Calculated properties

## gaseous Cu(NH2), name: amidocopper
G0W0@ωB97X-D3(BJ)//ωB97X-D3(BJ) results
remark: not checked against measurements
binding energy of the occupied level numbered 7 from the HOMO, degenerate sets counted once: 24.8 eV